ZnBeO2 (Pna21) by a fit to the RPA's screening (on r²SCAN's bands) => range-separation parameter of the model dielectric function 1.49 Å⁻¹
Zr2InC MAX phase (P63/mmc, no. 194) by r²SCAN => ρλ 21.7 10⁻¹⁶ Ω m², (ρλ)_min (best transport axis) 16.0 10⁻¹⁶ Ω m², ρλ along the worst axis 76.1 10⁻¹⁶ Ω m², net transport spin polarization along the majority-spin direction 0.00 %
Ag2BeSnS4 (I-4) by HSE => magnetic moment 0.00 Bohr magnetons per atom
Zr8O2N3 (C2/m) by r²SCAN => mass per unit volume 6.90 g/cm3, energy relative to the most stable decomposition products 107 meV per atom, cohesive energy per atom 6.79 eV atom⁻¹, density of states at the Fermi energy 0.43 per eV per atom
LiPd2Tl (I4/mmm, no. 139) by r²SCAN => mass per unit volume 10.91 g/cm3, energy relative to the most stable decomposition products -37 meV per atom, cohesive energy per atom 3.38 eV atom⁻¹, density of states at the Fermi energy 0.23 per eV per atom
ZnTiN2 (Pna21, no. 33) by r²SCANh => computed bandgap 3.43 eV
Sr3GaGe3 (C2/m, no. 12) by r²SCAN => compression modulus 42 GPa
Zn11SnW12O48 (C2, no. 5) by r²SCANh => magnetic moment 0.00 Bohr magnetons per atom
Yb3Al5O12 garnet by HSE => computed bandgap 5.06 eV
MgCdO2 (R-3m, no. 166) by r²SCAN => splitting between the lowest and next conduction bands at the conduction band minimum 4.78 eV, smallest separation ΔE_min to the next band for near-edge hole states 0.00 eV, smallest principal effective mass of holes 0.78 m0, largest principal effective mass of holes 2.10 m0, energy separation between the VBM and the opposite-spin valence band edge 0.00 eV, splitting between the top two valence bands at the VBM 1.23 eV
Ti5NbC5 (C2/m, no. 12) by r²SCAN => elongation of the equilibrium crystal shape 1.07, Wulff shape flatness 1.08, dominant facet family's share of the equilibrium crystal shape (ECS) area 36 %, weighted surface energy of the Wulff shape 1.87 J m-2, ΔEf (5 nm particle) -0.709 eV atom⁻¹, sphericity of the equilibrium crystal shape 0.80
HfFeAl (Amm2), (011) surface by r²SCAN => surface energy per unit area 2.21 J m-2
Ti2NbGe2 (P4/mbm, no. 127) by r²SCAN => shear modulus of elasticity 92 GPa, tensile modulus 231 GPa
ZrTe3 (P21/m) by r²SCAN+D4 => mass per unit volume 6.58 g/cm3, energy relative to the most stable decomposition products -10 meV per atom, density of states at the Fermi energy 0.30 per eV per atom [experimental value: density 6.97 g/cm³]
NbCuAl (Amm2, no. 38) by r²SCAN => mass per unit volume 6.98 g/cm3, energy relative to the most stable decomposition products 35 meV per atom, cohesive energy per atom 4.97 eV atom⁻¹, density of states at the Fermi energy 0.46 per eV per atom
h-LiMnBO3 by r²SCAN+U => compression modulus 103 GPa
Ag2SiF6 (P-3m1, no. 164), (0001) facet by band alignment in G0W0 (on r²SCAN's bands) (remark: about 0.3 eV more on a face of like energy; the crystal distorts in a learned potential) => ionization energy (G0W0) 9.36 eV, G0W0 electron affinity of the most stable surface 3.22 eV
Co4Ta2O9 (P-3c1, no. 165) by r²SCAN => magnetic moment 0.00 Bohr magnetons per atom
ErMoN2 (Pnma, no. 62), neutral vacancy on the N sublattice by r²SCAN (remark: 4f moments left out) => M_tot(with vacancy) − M_tot(pristine) 0.00 μB
DyTh2 (P-3m1, no. 164) by r²SCAN+D4 => mass per unit volume 10.94 g/cm3, energy relative to the most stable decomposition products 38 meV per atom, density of states at the Fermi energy 1.09 per eV per atom
TbFe6Ga6 (Immm, no. 71), (010) facet by r²SCAN (remark: on the TbGa4 side of (010), O next to Tb, H to Ga and Tb) => dissociation barrier of adsorbed H2O (r2SCAN) 0.78 eV, DFT-r2SCAN energy of side-by-side H2O dissociation products -1.05 eV, ETS for H2O dissociation in r2SCAN -0.193 eV
GaAlSb2 (P-4m2) by r²SCAN => mass per unit volume 4.84 g/cm3, cohesive energy per atom 3.13 eV atom⁻¹
Zr5N4 (I4/m, no. 87) by r²SCAN => mass per unit volume 7.02 g/cm3, cohesive energy per atom 7.05 eV atom⁻¹, density of states at the Fermi energy 0.514 per eV per atom
N2S3O (Cc, no. 9), (131) facet by r²SCAN+rVV10 => surface energy per unit area 0.19 J m-2
MnFe6Al5 (Cmmm) by r²SCAN => formation energy from the elements -0.14 eV atom⁻¹
Fe4Ti2O9 (C2/c) by r²SCAN+U => shear modulus of elasticity 71 GPa, tensile modulus 189 GPa
AcGaO3 (Pm-3m) by r²SCAN => atomic volume 12.3 Å^3/atom
YHfZr2N4 (Cmmm) by r²SCAN => compression modulus 242 GPa
ScRuGa3 (Pm-3m, no. 221) by r²SCAN => magnetic moment 0.00 Bohr magnetons per atom
LaSeS5 (P1, no. 1) by HSE => computed bandgap 1.18 eV
Pr3Si2O7Cl3 (P21, no. 4) by HSE (remark: 4f levels left out) => computed direct gap Eg^dir 6.43 eV
InAsTe3 (R3m, no. 160) by r²SCAN => formation energy from the elements -0.17 eV atom⁻¹